Calculated properties

Calculations on the etch step (*O)2SiF2 + CF3(g) → (*O)SiF2• + *OCF3 (CF3• breaking the Si-O back bond, from the O side) on amorphous SiO2 with 4.1 × 10¹⁴ F atoms/cm² (Si–F = 1.56/1.58 Å and Si–O = 1.60/1.61 Å for one Si of the site before scission of its 1.61 Å bond, 1.45 nm² supercell) with r²SCAN+rVV10 (remark: one patch of a glass that a learned potential made; one site of one small amorphous model; the surface is metastable, as it has a lower form) yield a O-C distance at the transition state (a bond that the reaction forms) of 1.65 Å, a scissile Si–O bond length in the transition structure of 1.82 Å and a ν_imag(TS) (lower bound) of 563 cm^-1.